{"compound": "orthorhombic RuOS", "space_group": "Cmmm", "method": "GGA-PBE", "formation energy [eV/atom]": -0.53}